Simulation summary

Zr at a Σ = 13 (510)[001] symmetric tilt GB in face-centred cubic Cu, 0.98 nm² per solute atom; r2SCAN (remark: not checked against measurements); surface segregation energy from a substitutional site in bulk Cu, solute left at its as-cleaved site (negative if bound): -0.48 eV